First-principles data

Crystal	Space group	Functional	Remark	Enthalpy of formation [eV per atom]	lab value
SnPtSSe3	Pm	PBE+D3(BJ)	-	-0.41	-
Ge5C3	P3m1	RPBE	doubtful: it includes the strain energy of another functional's geometry	0.57	-
AgSbNCl	R3m	DFT (PBE)	doubtful: it includes the strain energy of another functional's geometry	0.24	-
Sn2TaGeO8	Pmm2	DFT (PBE)	doubtful: it includes the strain energy of another functional's geometry	-1.64	-
KBiF6	P4_2/mcm	DFT (PBEsol)	-	-2.21	-
TiMo	Cmme	DFT-LDA	-	-0.04	-
La2Fe3AuSi4	P-4m2	SevenNet-0 (machine-learned potential)	not the ground state	-0.61	-
Co2NiCu	R3m	DFT-LDA	doubtful: it includes the strain energy of another functional's geometry	0.04	-
Cd3SiO	Pm-3m	DFT (PBEsol)	-	0.05	-
WGa4	Immm	WC	doubtful: it includes the strain energy of another functional's geometry	0.24	-
Sn4PbGe3	P3m1	SevenNet-l3i5 (machine-learned potential)	-	0.07	-
NaLiTaNbO6	R3	DFT (PBE)	-	-2.62	-
Sr2ScNbO6	P4/mmm	DFT (PBE)	-	-3.07	-
Ga3Al2NP4	R3m	PET-OMAD-S (machine-learned potential)	-	-0.40	-
Al3B3N4As2	P3m1	DFT-LDA	doubtful: it includes the strain energy of another functional's geometry	-0.24	-
Ba3Hf2SnO9	P-3m1	r2SCAN meta-GGA	doubtful: it includes the strain energy of another functional's geometry	-3.33	-
Sr2HfTiO6	C2/m	vdW-DF-C09	-	-3.65	-
AuGaSe2	P3m1	DFT (PBE)	-	-0.24	-
Ga5Al2N7	R-3m	PET-MAD-S 1.6 (machine-learned potential)	-	-0.56	-
Nb2AsP	Cc	r2SCAN meta-GGA	-	-0.94	-
CdCoO3	Pm-3m	DFT (PBEsol)	-	-0.76	-
WHf2SiO8	P2	DFT (PBE)	-	-2.73	-
VMoCo2Si2	P-4m2	DFT (PBEsol)	doubtful: it includes the strain energy of another functional's geometry	-0.43	-
InAl2Bi3	I-4m2	DFT (PBE)	doubtful: it includes the strain energy of another functional's geometry	0.05	-
InAlN2	P3m1	r2SCAN meta-GGA	-	-0.74	-
CuIn	P3m1	PET-MAD-S 1.6 (machine-learned potential)	doubtful: it relaxed to a cell whose proportions differ from the given one's by over 8%	0.20	-
B2NP	P3m1	r2SCAN meta-GGA	doubtful: it includes the strain energy of another functional's geometry	0.04	-
corundum-type In2O3	-	DFT (PBE)	-	-1.56	formation enthalpy = -925.92 kJ/mol (α, 298 K)
TlSnF3	Pm-3m	DFT (PBE)	-	-1.98	-
NiGe2	Cmce	DFT (PBEsol)	-	-0.24	-
Ta2WMoS8	Cm	PBE+D3(BJ)	-	-1.06	-
KLi6BiO6	R-3m	DFT (PBE)	-	-1.72	-